We ran r2SCAN+rVV10 on NaGeO2(OH) [P21] and found that its ρ is 3.48 g/cm3 and its cohesive energy Ec is 4.39 eV atom⁻¹.

When SnNbS2 [P6_3/mmc, #194] is calculated with PBE, the magnetic moment is 0.0 μB/atom.